Calculated properties

- HfZrGe2O8 (I-4m2, tetragonal): PBEsol calculated band gap 4.2 eV